Simulation summary

formula  functional  lattice constant a [Å]  c-axis length [Å]  mass density [g/cc]  avg. NN distance rNN [Å]  lab value
wurtzite GaN  DFT (PBEsol)  3.181  5.184  6.120  1.945  a = 3.189, c = 5.186 Å (wurtzite, single crystal, 5e+19 carriers per cm³, 298 K, high-pressure grown platelets), density = 6.09 g/cm³ (298 K)